Computed values

transfer of PF2 from adsorbed Ru(PF2) to the Ru(0001) surface, leaving a Ru adatom | r²SCAN+rVV10//rev-vdW-DF2 (remark: the same calculation in rev-vdW-DF2 missed its lab check; the saddle has no imaginary mode on a rigid slab) | energy barrier for the surface reaction from the adsorbed initial state 0.45 eV
amorphous phase of In-Ga-Zn-O with 5:1:6 cation stoichiometry, O atom (bonded to 4 In; 3.24 Å from the defect) at an O vacancy (charge 0; the missing O was bonded to 1 In, 1 Ga and 1 Zn; nearest metals Ga at 1.5 Å, Zn at 1.7 Å, In at 2.4 Å, Zn at 3.2 Å and In at 3.7 Å) | HSE06 on r²SCAN geometries (remark: such values missed their lab check; a learned potential made the glass) | C_Q(¹⁷O) 3.84 MHz
organosilicate glass (SiCOH) with one methyl group to each Si (modelled as Si22C22O33H66), one triplet O2 molecule, at one cell's bottleneck, centred 1.5 Å from the nearest atom of the undisturbed glass, closest contact O to H 2.47 Å | PBE0-D3(BJ) on r²SCAN+rVV10 geometries (remark: not checked against measurements; the glass is a bond-switching model; the search can miss sites where the gas takes an electron or reacts; the gas only turns or shifts at the saddle; the top is approximate, as no saddle converged) | energy barrier for permeation from the gas phase to the highest saddle point on the most favourable path through the glass 0.15 eV | diffusion activation energy E_D (maximum along the most favourable pathway through the glass, measured from the most stable site) 0.31 eV
clean amorphous Al2O3 surface, Hf atom (bonded to 4 Cl, and to 2 O of the surface) of intact adsorbed HfCl4, adsorbate coverage of 0.90 per nm² | PBEsol ΔSCF on r²SCAN+rVV10 geometries (remark: not checked against measurements; one small patch, and a learned potential made the glass; at best metastable, as a reacted form is lower; less sure for a transition metal in a compound) | Hf 4f7/2 binding energy shift relative to Hf bonded to 4 Cl in gas-phase HfCl4 -1.09 eV
electron-impact ion-pair formation from gas-phase GaF(OH) giving Ga(OH)⁺ and F⁻ | ωB97M-V//ωB97X-D3(BJ) (remark: not checked against measurements) | 0 K thermochemical threshold energy 9.42 eV
breakdown of CH3CH(CH2)NC(CH3)NC(CH2)CH2 already adsorbed on copper (111) into CH3C(N)NC(CH2)CH2* and CH3CHCH2* | optB88-vdW//rev-vdW-DF2 (remark: not checked against measurements) | ΔE of reaction with adsorbates at infinite separation 0.50 eV
InGaZnO4 (space group P2/m), S on O's site, with its cations ordered, on the O site with 2 Ga + 2 Zn neighbours at a mean 2.03 Å, net spin 1 μB at charge +1 and 0 μB at charge 0, in a metastable form at charge 0 | HSE06 + one-dimensional multiphonon theory (remark: one charge is never the lowest (negative U); other routes probably dominate; depends on where the coupling is taken; such values missed their lab check badly, and real capture can be far faster) | electron capture cross-section σ_n at 300 K via direct multiphonon emission, defect charge q = +1 before capture 3.9e-21 cm² | electron capture cross-section σ_n at 150 K via direct multiphonon emission, defect charge q = +1 before capture 3.1e-22 cm² | electron capture cross-section σ_n at 450 K via direct multiphonon emission, defect charge q = +1 before capture 4e-20 cm² | direct multiphonon electron capture coefficient at 300 K for the defect in charge state +1 9.1e-14 cm³/s | apparent activation energy for thermally activated electron capture, from σ_n(T) near 300 K, capture at charge +1 0.14 eV
a-SiO2 (4.1 OH/nm²), reaction OH* + APTES → C9H22NO3Si* + H2O (APTES = (3-aminopropyl)triethoxysilane), supercell area 1.45 nm², p_gas = 10 Pa | transition-state theory on optB88-vdW//r²SCAN+rVV10 (remark: r2SCAN+rVV10 missed its lab check on sticking probabilities; a lower path may exist; one patch of a glass that a learned potential made; the slab has a lower form; with estimated vibrations) | log10 of the net rate per site in s⁻¹ at 150 °C, ignoring competing reactions -6.2 | log10 of the net rate per site in s⁻¹ at 250 °C, ignoring competing reactions -2.6 | log10 of the net rate per site in s⁻¹ at 350 °C, ignoring competing reactions -1.9 | log10 of the net rate per site in s⁻¹ at 450 °C, ignoring competing reactions -2.3
adsorbed CHCC on Si-terminated TaSi2(10-12) | r²SCAN+rVV10//rev-vdW-DF2 (remark: the same calculation in rev-vdW-DF2 missed its lab check; the surface itself rearranges) | ΔE_f [CH4(g)/H2(g) reference] 4.07 eV
reaction Ta(N(CH3)2)5(NH2)* → Ta(N(CH3)2)5(NH)* + H* on N-terminated ε-TaN(10-11) | rev-vdW-DF2 (remark: this method puts whole depositions too far uphill) | ΔE of reaction with adsorbates at infinite separation -1.30 eV
the aqueous half-reaction [Mo(OH)3(H2O)3]⁺ + H⁺ + e⁻ ⇌ [Mo(OH)2(H2O)4]⁺ | LC-ωPBE-D3(BJ)/SMD//B3LYP-D4 with no outer waters (remark: the same calculation in ωB97M-V/SMD missed its lab check; the method's mean absolute error on like measurements is 0.44 V) | E° vs SHE -0.01 V
Si (silicon), (C_i + In_Si) complex, charge 0, spin 1/2, about Cs symmetry, nucleus: Si with 1 C at 1.81 Å and 3 Si at 2.33 to 2.39 Å, 1.81 Å from the atom with the most spin | HSE (remark: sensitive to the k-mesh) | atomic spin population (Voronoi partitioning) 0.015 electrons | local s-channel spin population (PAW-sphere projection) -0.003 electrons | N_p↑ − N_p↓ in the atom's PAW sphere -0.009 electrons | d-projected spin magnetization within the atom's PAW sphere 0.011 electrons
perovskite SrTiO3 with 1 Zr for Ti in 4 formula units, (110) film at -2% biaxial strain, space group P1, pseudocubic axes a ≤ b | PBEsol on r²SCAN+rVV10 geometries (remark: not checked against measurements; for one orientation of the dopants) | mean Ti Born charge Z* parallel to a 6.49 e | average Born effective charge of Ti along the b axis 6.53 e | mean titanium Born dynamical charge along c 6.93 e | mean O Born charge Z* parallel to a -3.01 e | average Born effective charge of O along the b axis -3.03 e | mean oxygen Born dynamical charge along c -3.13 e
gaseous WF4(NH2)⁺, cation of: amidotetrafluorotungsten | ωB97M-V//ωB97X-D3(BJ) | multiplicity of the electronic ground state 1
gaseous RuCl3(OH)⁺, doublet, cation of: trichloro(hydroxo)ruthenium | ωB97X-D3(BJ) | highest Hirshfeld atomic spin density on any Cl atom 0.15 | integrated spin density on the OH ligand (Hirshfeld partitioning) 0.06
reactant complex of the gas-phase protolysis WH2Cp2 + HCl → WH2CpCl + CpH, singlet state | ωB97X-D3(BJ) | W-C bond length (bond that breaks during the reaction) 2.23 Å | Mayer bond order for the tungsten–carbon bond that undergoes cleavage in the reaction 2.50 | H-Cl bond length (bond that breaks during the reaction) 1.32 Å | Mayer bond order for the hydrogen–chlorine bond that undergoes cleavage in the reaction 0.86 | tungsten–chlorine distance for the bond that the reaction forms 3.94 Å | MBO(W–Cl) for the bond formed during the reaction 0.05
interstitial Ga atom in a-SiOₓ (x = 1.5), Fermi level in the centre of the gap | HSE06 on r²SCAN geometries (remark: not checked against measurements; the glass is a bond-switching model) | most stable charge state 1 e
the reactant complex of the gas-phase protolysis NiCl2 + N2H4 → Ni(NH2NH)Cl + HCl, triplet | ωB97X-D3(BJ) | Ni-Cl bond length (bond that breaks during the reaction) 2.14 Å | Mayer bond order for the nickel–chlorine bond that undergoes cleavage in the reaction 0.93 | H-N bond length (bond that breaks during the reaction) 1.02 Å | Mayer bond order for the hydrogen–nitrogen bond that undergoes cleavage in the reaction 0.97 | nickel–nitrogen distance for the bond that the reaction forms 2.04 Å | MBO(Ni–N) for the bond formed during the reaction 0.50
gas-phase dissociative ionization e⁻ + BaMe → Ba⁺ + CH3 + 2 e⁻ | ωB97M-V//ωB97X-D3(BJ) (remark: not checked against measurements) | 0 K thermochemical threshold energy 6.96 eV
CaSb2 (calcium diantimonide) (space group P2_1/m), r2SCAN-relaxed structure, b < a < c | r²SCAN (remark: without dispersion, so weakly bound layers or chains may lie too far apart) | ρλ (constant λ, from direction-averaged σ) 69.2 ×10⁻¹⁶ Ω m²
Al3Sc (scandium trialuminide) (space group Pm-3m), L12 structure, in shear on (111) along [1-10], other stresses relaxed | r²SCAN | G (small strain) 85 GPa
amorphous phase of In-Ga-Zn-O with 3:2:1 cation stoichiometry, In atom (bonded to 5 O at 2.08 to 2.32 Å), quenched, defect-free, sample ID 1 | r²SCAN with semicore states (remark: such values missed their lab check, which had only other elements; a learned potential made the glass) | ¹¹⁵In quadrupole coupling C_Q (eQV_zz/h) -308 MHz
gaseous C3F3, name: trifluoropropargyl radical | binary-encounter-Bethe (BEB) theory on Hartree-Fock orbitals with an ωB97M-V threshold (remark: not checked against measurements) | σ_ion (total, electron impact, 10 eV) 0.0473 Å² | σ_ion (total, electron impact, 12 eV) 0.164 Å² | σ_ion (total, electron impact, 15 eV) 0.617 Å² | σ_ion (total, electron impact, 20 eV) 1.44 Å² | σ_ion (total, electron impact, 30 eV) 3.49 Å² | σ_ion (total, electron impact, 50 eV) 5.92 Å²
gas-phase reaction SnMe3(OEt) → SnMe3(OH) + C2H4 | PBE0-D3(BJ) | absolute wavenumber of the transition state's imaginary normal mode 1432 cm-1 | d_TS(C-H), breaking bond 1.592 Å | d_TS(O-C), breaking bond 1.652 Å | TS O-H bond distance (bond being made) 1.124 Å
GeF3-H + HO2⁻ reaction (Ge–H oxidation in water), microsolvated by 3 additional H2O, c(etchant) = 1 mol/L, oxidation in multiple steps | ωB97M-V/SMD//B3LYP-D4 (remark: this method missed its lab check; probably too high, as this functional overestimates saddles with a long O-O bond) | Gibbs energy of the fifth transition state relative to the separated reactants (H-O forms, Ge-H breaks and O-O breaks, 25 °C) 34.9 kJ/mol
CH3C(CH2)CH2 adsorbed on Mo(321) | rev-vdW-DF2 | net Bader charge of the adsorbate -0.66 e | ΔΦ_ads at an area of 1.11 nm² per adsorbate -0.45 eV | largest harmonic frequency of the adsorbed species 3011 cm-1
zinc-blende SiC (3C, F-43m) with 6.25% Te substitution on the C sublattice (3.0×10²¹ dopants/cm³), neutral dopants arranged periodically, fixed undoped r2SCAN cell, without spin-orbit interaction | HSE06 on r²SCAN geometries (remark: this method missed its lab check; the mass is rough, as the band is strongly mixed) | electron optical effective mass 0.428 m_e | plasma energy E_p without background dielectric screening 4.41 eV
a 2-atom Ru cluster on bare β-Si3N4(0001), lowest form found, unreacted with the surface | GGA-PBEsol (remark: the same calculation in r2SCAN+rVV10 missed its lab check; the surface is metastable, as it has a lower form) | energy per atom to break the cluster up completely into isolated adatoms on the surface 0.26 eV | E_detach (one atom to an isolated adatom) 0.52 eV | formation energy per metal atom (reference: bulk metal) 1.38 eV | binding energy per atom relative to free atoms (positive = bound) 6.39 eV
oxidation by aqueous H2O2 of the Ge–H bond in SiGe modeled as a GeH(SiH3)2–H cluster, 3 additional explicit water molecules, 1 M etchant, single-step oxidation | LC-ωPBE-D3(BJ)/SMD//B3LYP-D4 (remark: this method missed its lab check) | Gibbs free energy of the reactant complex relative to the separated reactants at 25 °C 28.2 kJ mol⁻¹ | transition-state free energy at 25 °C referenced to infinitely separated reactants (Ge–O and H–O bonds formed, Ge–H and O–O bonds broken, 4 H transferred) 185.9 kJ mol⁻¹ | G_rel of the product complex (25 °C, reference: infinitely separated reactants) -330.4 kJ mol⁻¹
the sublimation Cu4(C3H5O2)4(s) → Cu4(C3H5O2)4(g) (C3H5O2 has SMILES CCC(=O)[O-]), molecular crystal, space group P-1, 2 formula units per primitive cell, an ordered model of a disordered crystal | rev-vdW-DF2 (remark: this method missed its lab check on differences between like compounds; the crystal's bond lengths may be wrong, to judge by measurements; this functional's sublimation energies depend on the pseudopotentials) | sublimation energy at 0 K without ZPE 172.7 kJ mol⁻¹ | ΔH_subl at 298 K (est., static energy less 2RT) 167.7 kJ mol⁻¹ | static sublimation energy without molecular relaxation 188.5 kJ mol⁻¹ | energy of the gas-phase optimised molecule relative to the isolated molecule in its crystal conformation -15.9 kJ mol⁻¹
a regular O atom near the interface of amorphous Al2O3 on amorphous InGa3Zn2O8, 6.5 Å into the amorphous InGa3Zn2O8 from interface 2, total charge +1, reaction: O-H → H on another O, sought towards the channel's middle | r²SCAN + transition-state theory with a kT/h prefactor (remark: one path at one site in one model; not checked against measurements) | log10 of the backward rate constant in s⁻¹, including ZPE correction, at 125 °C 9.1 | log10 of the backward rate constant in s⁻¹, including ZPE correction, at 400 °C 10.9
TiN(111) ending in a complete oxygen layer at the would-be nitrogen sites, with every third O atom bonded to H, reaction O-H* + HfCl4 → O-HfCl3* + HCl at a full inhibitor layer of trimethoxy(propyl)silane (bound by Si(nPr)(OMe)3 + H* → SiC5H13O2* + CH4O; 1.8 per nm²), supercell area of 1.62 nm² | optB88-vdW//r²SCAN+rVV10 (remark: not checked against measurements; other bonds change too; the separated products may be too high) | reaction energy between isolated reactants and isolated products -0.64 eV